Relaxed structures from a DFT study of interstitial H near the interface of GeO2 on Ge(001)

They can include metastable forms and reference structures, such as a clean host or a free molecule. Learned potentials proposed many of the starting structures, and made any amorphous part.

A periodic cell (Ge248H13O126, charge +1), relaxed in HSE06:
387
Lattice="11.3532 11.3532 0 -11.3532 11.3532 0 0.4811 -0.3806 28.5721" pbc="T T T"
H 4.297 9.299 0.035
H -7.019 9.302 0.062
O -6.343 16.194 0.136
O 5 16.201 0.136
O -5.545 11.897 0.573
O 5.797 11.905 0.566
O -2.778 8.245 0.808
O -8.19 14.181 0.842
O 3.151 14.189 0.846
O -2.775 19.595 0.808
H -0.218 5.487 1.009
H -0.189 16.795 1.035
Ge 2.005 7.417 1.282
Ge -1.589 9.477 1.323
Ge -4.15 12.711 1.315
Ge 7.189 12.725 1.301
Ge 2.023 18.778 1.28
Ge -1.593 20.836 1.312
Ge -9.387 13.01 1.438
Ge 1.963 13.008 1.441
Ge -1.177 4.402 1.502
Ge -7.497 9.17 1.491
Ge 3.831 9.161 1.468
Ge -7.079 15.386 1.521
Ge 4.268 15.389 1.521
Ge -1.168 15.725 1.523
Ge -3.904 7.12 1.649
Ge -3.899 18.467 1.649
Ge 8.595 11.207 2.633
Ge 0.172 2.787 2.717
Ge 0.187 8.385 2.667
Ge -8.303 11.18 2.71
Ge -2.749 11.195 2.656
Ge 3.04 11.171 2.702
Ge 0.19 19.744 2.65
Ge 2.932 5.64 2.752
Ge 5.709 8.353 2.821
Ge -5.448 14.133 2.831
Ge 0.166 14.103 2.75
Ge 5.897 14.136 2.829
Ge 2.928 16.996 2.756
Ge -5.62 8.364 2.857
Ge -2.621 5.598 3.02
Ge -2.616 16.944 3.024
Ge -1.297 1.311 4.037
Ge -9.838 9.868 4.139
Ge 1.513 9.875 4.146
Ge 7.133 9.884 4.115
Ge -1.283 12.613 4.088
Ge 1.538 4.2 4.188
Ge -4.167 9.865 4.171
Ge -6.864 12.603 4.163
Ge 4.474 12.605 4.151
Ge 1.537 15.549 4.187
Ge -4.107 4.17 4.304
Ge 4.393 6.915 4.269
Ge -1.146 7.037 4.269
Ge -4.097 15.513 4.312
Ge 4.395 18.265 4.271
Ge -1.133 18.395 4.26
Ge 0.132 -0.023 5.521
Ge 8.595 8.434 5.486
Ge -8.334 14.084 5.527
Ge 3.009 14.076 5.53
Ge -2.645 2.703 5.594
Ge -8.383 8.432 5.585
Ge 2.954 8.421 5.578
Ge -2.681 8.456 5.57
Ge 0.107 11.251 5.594
Ge -2.645 14.036 5.601
Ge 0.198 5.584 5.689
Ge -5.496 11.255 5.665
Ge 5.836 11.254 5.659
Ge -5.545 16.898 5.701
Ge 0.188 16.925 5.694
Ge 5.811 16.902 5.709
Ge 9.815 10.091 6.802
Ge -1.253 4.141 7.032
Ge -4.081 7.021 7.009
Ge -6.938 9.815 7.024
Ge -1.292 9.845 7.043
Ge 4.39 9.818 7.016
Ge -9.784 12.703 6.973
Ge 1.566 12.68 6.965
Ge 7.267 12.681 7.041
Ge -1.249 15.471 7.038
Ge -4.097 18.377 7.014
Ge 1.605 7.005 7.076
Ge -4.064 12.66 7.063
Ge 4.41 15.434 7.052
Ge -6.961 15.459 7.062
Ge 1.683 18.282 7.055
H -0.532 20.379 7.593
Ge 0.181 2.742 8.447
Ge -2.684 5.583 8.418
Ge 0.138 8.411 8.45
Ge 5.827 8.413 8.444
Ge -8.364 11.267 8.386
Ge 2.972 11.26 8.401
Ge -2.688 16.921 8.401
Ge 3.007 5.562 8.486
Ge -5.501 8.411 8.452
Ge -2.674 11.249 8.504
Ge 8.626 11.302 8.547
Ge -5.508 14.067 8.461
Ge 0.184 14.069 8.453
Ge 5.844 14.065 8.473
Ge 3.053 16.867 8.509
Ge 0.38 19.521 8.698
Ge -4.089 4.176 9.842
Ge 1.581 9.834 9.831
Ge 4.392 12.644 9.848
Ge -6.96 12.658 9.85
Ge -4.099 15.53 9.844
Ge -1.212 1.332 9.897
Ge 1.58 4.144 9.902
Ge -6.886 6.978 9.89
Ge -1.279 6.98 9.865
Ge 4.443 6.982 9.886
Ge -4.11 9.828 9.904
Ge 7.223 9.81 9.907
Ge -9.706 9.873 9.891
Ge -1.227 12.665 9.894
Ge 1.585 15.47 9.906
Ge -1.316 18.262 9.93
Ge 0.188 -0.127 11.305
Ge 3.017 2.718 11.313
Ge -2.654 2.79 11.259
Ge -5.496 5.543 11.314
Ge 5.845 5.549 11.304
Ge 0.14 5.57 11.289
Ge -8.302 8.422 11.296
Ge -2.687 8.392 11.31
Ge 3.012 8.438 11.262
Ge 8.661 8.399 11.327
Ge -5.576 11.24 11.287
Ge 0.197 11.22 11.289
Ge 5.773 11.239 11.295
Ge -2.654 14.139 11.251
Ge 3.025 14.055 11.324
Ge 0.158 16.88 11.326
Ge 1.592 7.005 12.64
Ge -4.151 12.745 12.579
Ge 7.204 12.742 12.581
Ge 1.633 1.257 12.73
Ge 4.426 4.147 12.745
Ge -1.249 4.162 12.749
Ge -4.111 6.97 12.735
Ge 7.23 6.965 12.737
Ge -1.216 9.799 12.695
Ge 10.138 9.798 12.708
Ge 1.629 12.595 12.73
Ge 4.43 15.496 12.747
Ge 1.599 18.352 12.653
Ge -6.954 9.841 12.789
Ge 4.375 9.832 12.771
Ge -1.256 15.489 12.769
Ge -2.724 11.315 13.891
Ge 8.627 11.317 13.898
Ge 0.219 2.687 14.091
Ge 2.967 5.604 14.093
Ge 0.239 8.377 14.134
Ge 0.224 14.025 14.101
Ge 2.975 16.949 14.103
Ge 0.244 19.726 14.141
Ge -2.676 5.598 14.168
Ge -5.563 8.365 14.162
Ge 5.775 8.368 14.152
Ge -5.499 14.067 14.151
Ge 5.857 14.065 14.155
Ge -2.679 16.949 14.169
Ge -8.359 11.236 14.289
Ge 2.994 11.231 14.29
Ge -4.042 9.867 15.32
Ge 7.303 9.863 15.315
Ge -1.293 12.6 15.38
Ge 10.064 12.608 15.376
Ge 1.622 4.125 15.496
Ge 1.622 15.472 15.502
Ge -4.094 4.163 15.568
Ge -1.177 6.965 15.56
Ge 4.27 7.027 15.623
Ge -4.098 15.515 15.568
Ge -1.179 18.316 15.562
Ge 4.276 18.38 15.628
Ge 1.553 9.771 15.729
Ge -6.832 12.62 15.657
Ge 4.521 12.616 15.658
Ge 1.556 21.128 15.731
Ge -2.186 8.946 16.569
Ge 9.162 8.947 16.565
Ge -0.463 10.77 16.728
Ge 10.888 10.772 16.723
Ge -2.408 2.884 16.792
Ge -2.411 14.235 16.791
Ge 3.331 3.041 16.917
Ge -0.007 5.268 16.894
Ge 5.639 5.46 16.883
Ge -5.326 11.133 16.909
Ge 6.028 11.132 16.909
Ge 3.334 14.391 16.922
Ge -0.008 16.618 16.896
Ge 5.644 16.811 16.886
O -1.253 4.094 17.308
Ge 2.95 8.397 17.287
O -1.259 15.448 17.305
Ge 2.952 19.752 17.288
O 4.492 4.254 17.505
O 4.494 15.606 17.506
H -4.433 11.984 17.811
H 6.927 11.983 17.805
H 0.593 5.637 18.231
O -4.954 6.414 18.177
O 6.393 6.419 18.172
O -2.925 8.796 18.178
O 8.425 8.8 18.174
H 0.587 16.987 18.235
O -2.898 13.515 18.333
O 8.458 13.514 18.332
O 2.541 2.46 18.385
Ge -6.646 9.722 18.397
Ge 4.705 9.722 18.395
O -0.523 11.495 18.355
O 10.828 11.491 18.351
O 2.545 13.813 18.391
O 2.097 7.42 18.567
O 2.092 18.778 18.566
O -0.663 7.478 19.346
O -7.383 11.069 19.269
O 3.971 11.071 19.266
O -0.667 18.835 19.342
O -5.825 8.723 19.611
O 5.527 8.727 19.611
O -4.602 15.26 19.569
O 6.749 15.253 19.569
Ge -4.98 7.205 19.737
Ge 6.369 7.207 19.734
Ge -2.141 8.38 19.673
O 1.114 9.708 19.667
Ge -2.146 19.734 19.67
O 1.109 21.064 19.678
Ge 0.97 7.978 19.798
Ge -3.104 14.372 19.83
Ge 8.25 14.371 19.829
Ge 0.965 19.333 19.798
Ge -0.254 10.77 19.908
Ge 11.092 10.771 19.908
Ge 2.617 2.955 20.054
Ge 2.622 14.309 20.06
O -1.713 3.991 20.184
O -1.709 15.34 20.184
O 3.858 4.152 20.276
O 3.86 15.51 20.281
O 1.123 3.741 20.442
O -3.385 7.454 20.443
O 7.965 7.451 20.438
O -1.619 9.832 20.499
O 9.727 9.833 20.498
O 1.127 15.091 20.451
Ge -5.844 15.761 20.711
Ge 5.513 15.758 20.716
O -5.708 6.13 20.918
O 5.636 6.132 20.912
Ge -7.371 11.581 20.922
Ge 3.988 11.579 20.921
O 0.182 0.688 20.971
O 0.2 12.034 20.975
O -8.469 12.917 21.06
O 2.898 12.92 21.067
O -3.321 13.268 21.156
O 8.039 13.264 21.155
Ge -0.381 3.88 21.3
O -5.753 12.063 21.348
O 5.609 12.055 21.346
Ge -0.381 15.225 21.305
O 1.249 7.566 21.468
O 1.243 18.911 21.465
O -7.834 10.234 21.912
O 3.523 10.23 21.907
O -0.431 5.4 22.099
Ge -4.779 13.279 22.116
Ge 6.58 13.272 22.114
O -0.433 16.743 22.111
O -5.469 14.885 22.173
O 5.89 14.878 22.174
Ge -0.084 1.075 22.648
O -0.64 2.718 22.563
O -5.675 8.403 22.582
O 5.683 8.399 22.585
O -0.645 14.059 22.562
Ge -0.07 12.422 22.65
Ge 0.433 6.723 22.776
Ge 0.431 18.071 22.777
Ge -6.918 9.499 23.191
Ge 4.436 9.494 23.188
O -1.223 11.3 23.258
O 10.105 11.317 23.254
O 3.415 2.864 23.631
O -0.907 7.539 23.6
O 3.419 14.238 23.636
O -0.907 18.887 23.602
O 1.315 0.99 23.686
O -3.651 6.416 23.692
O 1.331 12.352 23.684
O -4.378 12.902 23.749
O 6.986 12.889 23.746
O -3.651 17.767 23.702
Ge -5.238 7.167 23.764
Ge 6.115 7.164 23.769
O 1.712 6.271 23.877
O 1.713 17.627 23.878
H 3.932 3.57 24.03
O 4.672 6.14 23.969
H 3.943 14.935 24.04
O 4.672 17.496 23.968
O -8.105 8.627 24.124
O 3.248 8.624 24.12
O -6.299 10.818 24.149
O 5.056 10.814 24.145
Ge 2.114 2.244 24.598
Ge -2.119 6.714 24.587
Ge 3.19 6.937 24.551
O -3.414 10.389 24.606
O 7.94 10.377 24.618
Ge -4.779 11.472 24.648
Ge 6.576 11.464 24.646
Ge 2.12 13.609 24.599
Ge -2.119 18.067 24.594
Ge 3.191 18.293 24.55
O 0.989 3.535 24.896
Ge -1.809 11.074 24.89
Ge 9.543 11.071 24.892
O 0.985 14.894 24.894
O -1.313 5.246 25.095
O -1.317 16.601 25.116
O -5.312 8.222 25.165
O 6.037 8.218 25.172
O -0.916 9.78 25.62
O 10.465 9.781 25.595
H -1.817 12.348 25.709
H 9.532 12.337 25.724
Ge -0.124 4.309 25.968
O -2.63 7.604 26.015
O -8.548 12.882 26.03
O 2.81 12.896 26.032
Ge -0.122 15.662 25.976
O -2.627 18.971 26.015
O 3.075 6.696 26.279
O -4.927 12.026 26.297
O 6.422 12.022 26.293
O 3.074 18.049 26.279
Ge -4.26 8.008 26.52
Ge 7.093 8.007 26.523
O -9.658 10.213 26.473
O 1.676 10.238 26.459
O -0.989 3.02 26.785
O -0.976 14.366 26.796
O 0.483 7.758 26.939
Ge 0.181 9.466 26.905
O 0.476 19.103 26.949
Ge 0.185 20.813 26.898
Ge -8.687 11.512 27.076
Ge 2.658 11.524 27.073
O 0.832 5.119 27.195
O 0.837 16.469 27.206
O -4.967 6.619 27.291
O 6.401 6.609 27.291
Ge 1.731 6.621 27.419
Ge 1.734 17.973 27.42
O -4.454 9.45 27.482
O 6.887 9.445 27.49
O -7.151 10.779 27.465
O 4.192 10.78 27.455
Ge -5.413 10.931 27.549
Ge 5.929 10.928 27.544
O -3.26 4.35 27.658
O -3.246 15.688 27.667
Ge -2.009 3.24 28.197
Ge -1.997 14.578 28.209
Ge -4.416 5.419 28.433
Ge -4.404 16.762 28.434
O -0.515 21.275 28.437
O -0.502 9.919 28.452
O -9.555 12.001 28.509
O 1.792 12.013 28.507
O 8.609 13.027 28.542
O -2.732 13.012 28.552

A periodic cell (Ge248H13O126, net moment 1 μB), relaxed in HSE06:
387
Lattice="11.3532 11.3532 0 -11.3532 11.3532 0 0.4811 -0.3806 28.5721" pbc="T T T"
H 4.257 9.303 0.017
H -7.025 9.311 0.068
O -6.342 16.197 0.136
O 4.993 16.205 0.138
O -5.548 11.9 0.574
O 5.792 11.917 0.563
O -2.787 8.252 0.808
O -8.181 14.181 0.834
O 3.145 14.194 0.849
O -2.778 19.599 0.807
H -0.251 5.543 0.992
H -0.195 16.797 1.033
Ge 1.989 7.415 1.286
Ge -1.596 9.48 1.33
Ge -4.155 12.716 1.322
Ge 7.188 12.731 1.305
Ge 2.017 18.787 1.292
Ge -1.596 20.841 1.316
Ge -9.389 13.023 1.438
Ge 1.957 13.013 1.448
Ge -1.179 4.434 1.49
Ge -7.504 9.181 1.497
Ge 3.808 9.158 1.455
Ge -7.08 15.39 1.522
Ge 4.262 15.394 1.527
Ge -1.173 15.732 1.534
Ge -3.914 7.129 1.656
Ge -3.904 18.477 1.656
Ge 8.593 11.215 2.635
Ge 0.165 2.814 2.697
Ge 0.176 8.385 2.675
Ge -8.317 11.187 2.718
Ge -2.754 11.199 2.663
Ge 3.033 11.171 2.7
Ge 0.185 19.752 2.662
Ge 2.931 5.643 2.756
Ge 5.692 8.372 2.803
Ge -5.452 14.138 2.838
Ge 0.163 14.111 2.759
Ge 5.892 14.138 2.833
Ge 2.924 17.001 2.763
Ge -5.63 8.37 2.865
Ge -2.631 5.603 3.022
Ge -2.618 16.956 3.032
Ge -1.292 1.331 4.017
Ge 1.51 9.876 4.149
Ge 7.123 9.885 4.102
Ge -1.286 12.618 4.094
Ge 1.537 4.202 4.188
Ge -9.851 9.882 4.154
Ge -4.172 9.868 4.177
Ge -6.871 12.606 4.166
Ge 4.468 12.604 4.153
Ge 1.53 15.559 4.198
Ge -4.111 4.172 4.308
Ge 4.397 6.924 4.263
Ge -1.154 7.037 4.276
Ge -4.099 15.52 4.316
Ge 4.385 18.273 4.282
Ge -1.143 18.41 4.275
Ge 0.094 -0.007 5.509
Ge 8.583 8.469 5.476
Ge -8.342 14.081 5.534
Ge 3.007 14.081 5.531
Ge -2.649 2.699 5.59
Ge -8.402 8.43 5.598
Ge 2.956 8.424 5.58
Ge -2.688 8.457 5.577
Ge 0.105 11.254 5.597
Ge -2.645 14.043 5.607
Ge 0.195 5.583 5.691
Ge -5.504 11.256 5.671
Ge 5.841 11.258 5.656
Ge -5.542 16.909 5.705
Ge 0.191 16.944 5.707
Ge 5.803 16.902 5.711
Ge 9.787 10.117 6.763
Ge -1.255 4.136 7.031
Ge -4.088 7.02 7.013
Ge -6.948 9.816 7.027
Ge -1.294 9.846 7.046
Ge 4.396 9.821 7.015
Ge -9.795 12.687 6.968
Ge 1.566 12.683 6.967
Ge 7.257 12.693 7.044
Ge -1.248 15.482 7.041
Ge -4.082 18.389 7.008
Ge 1.605 7.005 7.074
Ge -4.066 12.663 7.063
Ge 4.404 15.436 7.059
Ge -6.96 15.461 7.059
Ge 1.678 18.288 7.088
H -0.56 20.449 7.679
Ge 0.18 2.734 8.445
Ge -2.685 5.58 8.416
Ge 0.139 8.411 8.45
Ge 5.837 8.416 8.443
Ge -8.38 11.254 8.398
Ge 2.976 11.261 8.399
Ge -2.675 16.938 8.412
Ge 3.008 5.562 8.485
Ge -5.508 8.41 8.455
Ge -2.676 11.251 8.505
Ge 8.617 11.312 8.502
Ge -5.508 14.069 8.464
Ge 0.186 14.075 8.454
Ge 5.838 14.073 8.463
Ge 3.051 16.87 8.5
Ge 0.388 19.519 8.711
Ge -4.089 4.17 9.841
Ge 1.585 9.834 9.829
Ge 4.398 12.646 9.846
Ge -6.962 12.65 9.845
Ge -4.09 15.533 9.839
Ge -1.216 1.311 9.88
Ge 1.581 4.138 9.897
Ge -6.891 6.974 9.892
Ge -1.279 6.977 9.862
Ge 4.45 6.984 9.881
Ge -9.688 9.829 9.908
Ge -4.112 9.827 9.904
Ge 7.245 9.817 9.892
Ge -1.225 12.668 9.893
Ge 1.59 15.475 9.906
Ge -1.273 18.252 9.941
Ge -2.646 2.779 11.246
Ge 3.02 2.713 11.31
Ge -5.493 5.541 11.31
Ge 5.85 5.549 11.3
Ge 0.143 5.566 11.285
Ge -8.281 8.425 11.315
Ge -2.686 8.39 11.308
Ge 3.017 8.436 11.258
Ge 8.677 8.389 11.309
Ge -11.152 11.211 11.287
Ge -5.576 11.238 11.291
Ge 0.2 11.22 11.287
Ge 5.784 11.232 11.283
Ge -2.649 14.14 11.255
Ge 3.027 14.054 11.32
Ge 0.157 16.865 11.34
Ge 1.596 7.003 12.635
Ge -4.146 12.742 12.578
Ge 7.21 12.738 12.574
Ge 1.606 18.347 12.648
Ge 4.431 4.144 12.738
Ge -1.246 4.153 12.74
Ge -4.108 6.967 12.735
Ge 7.243 6.965 12.727
Ge -1.213 9.797 12.691
Ge 10.144 9.793 12.697
Ge -9.719 12.598 12.721
Ge 1.634 12.593 12.729
Ge 4.434 15.493 12.744
Ge -6.933 9.832 12.807
Ge 4.386 9.831 12.762
Ge -1.244 15.473 12.783
Ge -2.718 11.311 13.892
Ge 8.634 11.312 13.889
Ge 0.226 2.68 14.082
Ge 2.972 5.601 14.087
Ge 0.243 8.374 14.13
Ge 5.784 8.364 14.144
Ge 0.23 14.009 14.114
Ge -5.494 14.065 14.148
Ge 5.864 14.061 14.148
Ge 2.978 16.946 14.102
Ge 0.248 19.721 14.134
Ge -2.67 5.592 14.16
Ge -5.545 8.362 14.178
Ge -2.674 16.943 14.164
Ge -8.352 11.232 14.287
Ge 3.003 11.226 14.283
Ge -4.025 9.862 15.33
Ge 7.31 9.86 15.309
Ge -1.287 12.587 15.388
Ge 10.069 12.603 15.369
Ge 1.627 4.119 15.488
Ge 1.628 15.467 15.503
Ge -4.088 4.159 15.563
Ge -1.172 6.959 15.554
Ge 4.278 7.023 15.615
Ge -4.093 15.511 15.567
Ge -1.175 18.312 15.556
Ge 4.283 18.373 15.63
Ge 1.561 9.768 15.725
Ge -6.828 12.617 15.655
Ge 4.527 12.614 15.652
Ge 1.56 21.122 15.726
Ge -2.172 8.938 16.576
Ge 9.167 8.942 16.56
Ge -0.453 10.76 16.735
Ge 10.893 10.767 16.718
Ge -2.399 2.881 16.785
Ge -2.405 14.23 16.79
Ge 3.337 3.039 16.913
Ge 0 5.263 16.886
Ge 5.643 5.455 16.878
Ge -5.32 11.132 16.908
Ge 6.033 11.128 16.903
Ge 3.341 14.387 16.921
Ge -0.005 16.615 16.893
Ge 5.651 16.804 16.886
O -1.245 4.089 17.309
Ge 2.956 8.391 17.28
O -1.253 15.442 17.309
Ge 2.955 19.746 17.285
O 4.492 4.256 17.507
O 4.505 15.596 17.512
H -4.435 11.983 17.818
H 6.929 11.975 17.806
H 0.6 5.634 18.222
O -4.942 6.402 18.18
O 6.398 6.414 18.171
O -2.916 8.784 18.184
O 8.429 8.795 18.172
H 0.588 16.988 18.231
O 10.831 11.488 18.348
O -2.892 13.512 18.335
O 8.465 13.513 18.328
O 2.544 2.46 18.382
Ge -6.642 9.717 18.391
Ge 4.709 9.719 18.387
O -0.514 11.489 18.362
O 2.554 13.807 18.392
O 2.107 7.417 18.57
O 2.099 18.777 18.573
O -7.379 11.062 19.268
O 3.972 11.065 19.265
O -0.663 18.833 19.348
O -0.655 7.47 19.356
O -5.819 8.718 19.607
O 5.531 8.725 19.608
O 6.748 15.245 19.568
O -4.603 15.254 19.568
Ge -4.973 7.202 19.735
Ge 6.372 7.206 19.729
Ge -2.133 8.371 19.679
O 1.121 9.702 19.677
Ge -2.143 19.733 19.667
O 1.112 21.063 19.684
Ge 0.98 7.971 19.8
Ge -3.102 14.37 19.829
Ge 8.253 14.367 19.824
Ge 0.97 19.332 19.8
Ge -0.248 10.763 19.914
Ge 11.092 10.77 19.904
Ge 2.618 2.954 20.05
Ge 2.626 14.305 20.059
O -1.715 3.994 20.186
O -1.711 15.343 20.189
O 3.856 4.152 20.279
O 3.858 15.51 20.286
O 1.123 3.737 20.442
O -3.38 7.449 20.449
O 7.968 7.45 20.437
O 1.126 15.082 20.449
O -1.612 9.824 20.506
O 9.727 9.832 20.496
Ge -5.844 15.76 20.708
Ge 5.514 15.755 20.713
O -5.703 6.126 20.917
O 5.639 6.131 20.909
Ge -7.369 11.578 20.918
Ge 3.991 11.573 20.918
O 0.181 0.689 20.968
O 0.205 12.027 20.981
O -8.465 12.916 21.056
O 2.904 12.917 21.068
O -3.32 13.267 21.157
O 8.042 13.26 21.15
Ge -0.381 3.879 21.298
O 5.612 12.049 21.344
O -5.752 12.062 21.348
Ge -0.379 15.224 21.304
O 1.258 7.559 21.471
O 1.246 18.911 21.469
O -7.834 10.235 21.912
O 3.524 10.228 21.908
O -0.428 5.399 22.1
Ge -4.78 13.279 22.115
Ge 6.583 13.268 22.109
O -0.426 16.74 22.112
O -5.468 14.885 22.171
O 5.891 14.873 22.171
Ge -0.081 1.075 22.645
O -0.643 2.716 22.561
O -5.676 8.404 22.581
O 5.682 8.396 22.588
O -0.647 14.057 22.56
Ge -0.069 12.422 22.653
Ge 0.435 6.721 22.779
Ge 0.433 18.07 22.78
Ge -6.919 9.499 23.191
Ge 4.436 9.492 23.19
O -1.222 11.302 23.263
O 10.11 11.316 23.254
O 3.411 2.875 23.63
O -0.906 7.54 23.598
O 3.41 14.251 23.638
O -0.908 18.885 23.602
O 1.321 0.992 23.677
O -3.65 6.419 23.688
O 1.333 12.356 23.686
O -4.38 12.903 23.749
O 6.988 12.888 23.742
O -3.651 17.767 23.706
Ge -5.238 7.169 23.762
Ge 6.115 7.164 23.775
O 1.713 6.27 23.882
O 1.715 17.625 23.88
H 3.929 3.578 24.032
O 4.671 6.141 23.974
H 3.93 14.951 24.043
O 4.673 17.498 23.967
O -8.105 8.627 24.124
O 3.249 8.624 24.123
O -6.3 10.82 24.148
O 5.058 10.815 24.142
Ge 2.113 2.246 24.596
Ge -2.12 6.717 24.585
Ge 3.19 6.937 24.558
O -3.415 10.391 24.603
O 7.943 10.377 24.613
Ge -4.78 11.474 24.649
Ge 6.579 11.463 24.645
Ge 2.114 13.617 24.603
Ge -2.119 18.07 24.6
Ge 3.192 18.293 24.555
O 0.978 3.529 24.89
Ge -1.812 11.077 24.895
Ge 9.546 11.07 24.892
O 0.971 14.894 24.894
O -1.316 5.247 25.087
O -1.319 16.604 25.121
O -5.311 8.224 25.163
O 6.037 8.221 25.174
O -0.92 9.784 25.625
O 10.467 9.78 25.594
H 9.534 12.336 25.724
H -1.825 12.353 25.712
Ge -0.131 4.308 25.963
O -2.632 7.605 26.012
O -8.546 12.885 26.025
O 2.806 12.906 26.035
Ge -0.125 15.666 25.986
O -2.628 18.979 26.016
O 3.074 6.695 26.285
O -4.926 12.028 26.298
O 6.427 12.024 26.29
O 3.079 18.047 26.281
Ge -4.262 8.009 26.521
Ge 7.092 8.01 26.529
O -9.662 10.223 26.467
O 1.67 10.25 26.459
O -1.002 3.024 26.781
O -0.98 14.37 26.805
O 0.486 7.761 26.924
Ge 0.18 9.468 26.909
O 0.486 19.105 26.932
Ge 0.187 20.812 26.899
Ge -8.687 11.517 27.076
Ge 2.653 11.534 27.078
O 0.829 5.119 27.185
O 0.843 16.472 27.206
O -4.972 6.623 27.291
O 6.403 6.608 27.289
Ge 1.726 6.621 27.423
O 4.191 10.791 27.443
Ge 1.74 17.977 27.429
O -4.452 9.454 27.478
O 6.883 9.451 27.49
O -7.149 10.778 27.451
Ge 5.928 10.936 27.545
Ge -5.413 10.933 27.551
O -3.27 4.358 27.653
O -3.247 15.692 27.67
Ge -2.017 3.254 28.198
Ge -2.001 14.582 28.22
Ge -4.424 5.425 28.44
Ge -4.402 16.767 28.442
O -0.513 21.272 28.435
O -0.501 9.916 28.457
O -9.552 12.008 28.507
O 1.787 12.021 28.51
O 8.605 13.041 28.546
O -2.738 13.016 28.556
